First-principles data

r²SCAN gives Cr2Rh6Pd (C2/m) a 3d-projected electron count per Cr site in the occupied bands of 4.8, a DOS-weighted average of E − EF over occupied Cr 3d states of -2.30 eV, a 4d-projected electron count per Rh site in the occupied bands of 8.2, a DOS-weighted average of E − EF over occupied Rh 4d states of -2.95 eV, a 4d-projected electron count per Pd site in the occupied bands of 9.2 and a DOS-weighted average of E − EF over occupied Pd 4d states of -3.55 eV.
r²SCAN gives TiPd4Pt (C2/m) a 3d-projected electron count per Ti site in the occupied bands of 2.6, a DOS-weighted average of E − EF over occupied Ti 3d states of -2.68 eV, a 4d-projected electron count per Pd site in the occupied bands of 9.3, a DOS-weighted average of E − EF over occupied Pd 4d states of -3.13 eV, a 5d-projected electron count per Pt site in the occupied bands of 9.0 and a DOS-weighted average of E − EF over occupied Pt 5d states of -3.41 eV.
r²SCAN gives Rb3Bi(PO4)2 (P-3m1) a 4p-projected electron count per Rb site in the occupied bands of 6.0, a band center ε_4p − E_VBM of occupied Rb states of -9.20 eV, a 6s-projected electron count per Bi site in the occupied bands of 1.8, a band center ε_6s − E_VBM of occupied Bi states of -7.79 eV, a 6p-projected electron count per Bi site in the occupied bands of 1.2 and a band center ε_6p − E_VBM of occupied Bi states of -5.39 eV.
r2SCAN+rVV10 predicts that NaGa2PaCl8 (P2/m) has a 4s-projected electron count per Ga site in the occupied bands of 1.9, a band center ε_4s − E_VBM of occupied Ga states of -2.65 eV, a 4p-projected electron count per Ga site in the occupied bands of 0.9, a 6d-projected electron count per Pa site in the occupied bands of 2.5, a 5f-projected electron count per Pa site in the occupied bands of 1.6 and a band center ε_5f − E_VBM of occupied Pa states of -3.05 eV.